Computed values

With GGA-PBEsol, we obtain for AlCdSbSe (space group R3m) an orientationally averaged effective hole mass (harmonic average) of 0.151 m_0, a Voigt–Reuss–Hill shear modulus of 22.37 GPa, an E_VRH of 58.72 GPa, a c11 of 86.33 GPa and a c12 of 35.92 GPa.
Calculations on Al₂AsSb (space group P4̄m2) with PBEsol+D3(BJ) yield an atomic volume of 25.2 Å³/atom.
Calculations on Al₄P₃As (space group Pmm2) with HSE06 yield a shear sound speed (polycrystalline) of 4.279 km s⁻¹ and a Debye temperature from elastic constants of 512.9 K.
Calculations on the W-Pt-Al compound WPt₄Al₃ (space group P4/mmm) with r²SCAN yield a density of electronic states g(E) within roughly 0.2 eV on either side of the Fermi level of 0.501 states/eV per atom.
With r²SCAN, we obtain for RhPt (space group P4/nmm) a c13 of 214.9 GPa, a c33 of 385.4 GPa, a c44 of 115.9 GPa, a Poisson's ratio from the Hill-averaged bulk and shear moduli of 0.326, a longitudinal wave speed c_L in a polycrystal of 4.983 km s⁻¹ and a shear sound speed (polycrystalline) of 2.534 km s⁻¹.
Calculations on the Nb-Ga-Al compound Nb₂GaAl₃ (space group R3̄m) with HSE06 yield a theoretical band gap of 0.00 eV.
Calculations on BeZnSn₂As₄ (beryllium zinc tin arsenide) (space group I4̄) with r²SCAN yield a ρ of 5.353 g/cm3, a mean distance to the closest neighbouring atom of 2.390 Å, an a of 5.730 Å, a c-axis length of 11.55 Å and a mean distance d_avg of the 4 nearest atoms from the Zn site of 2.454 Å.
Calculations on the W-Ru-Al compound WRu₃Al₂ (space group P4/mmm) with HSE12s yield a density of electronic states g(E) within roughly 0.4 eV on either side of the Fermi level of 0.319 states/eV per atom.
With DD-RSH-CAM, we obtain for Cd₄ZnSSe₄ (space group Imm2) a theoretical band gap of 2.06 eV.
With r²SCAN, we obtain for Zr₂TiVN₄ (zirconium titanium vanadium nitride) (space group P3m1) a phonon-limited basal-plane resistivity at room temperature of 163.0 micro-ohm cm, a phonon-limited electrical resistivity ρ_c at room temperature of 50.67 micro-ohm cm, a λ of 0.893 and an electronic mean free path ℓ at room temperature of 1.931 nm.
Calculations on Zn₃CdMgSSe₄ (space group Cm) with HSE06 yield an atomic volume of 24.2 Å³/atom.
Calculations on zinc-blende ZnS (space group F-43m) (-2% biaxial strain in the (110) plane) with evGW0@r2SCAN yield a theoretical minimum direct energy gap of 3.759 eV. Measurements on unstrained ZnS (β, F-43m) find a band gap of 3.6 eV (0 K).